crystal	functional	remark	d(Mo–Cl) at the transition state for the bond being cleaved [angstrom]	Cl-B bond length in the transition state (forming bond) [angstrom]	imaginary frequency of the transition state (magnitude, rigid slab) [cm^-1]	q_Bader(ads) at the TS [e]	change in forward activation energy on including zero-point energy [eV]
elementary step MoCl4* + B* → MoCl3* + BCl* on Mo(110)	rev-vdW-DF2	further bonds break past the saddle	3.39	1.85	51	-1.92	-0.02